{"compound": "gaseous NiPr2", "system": "name: diisopropylaminyl radical", "method": "CCSD(T)//ωB97X-D3(BJ)", "adiabatic electron affinity [eV]": 0.82}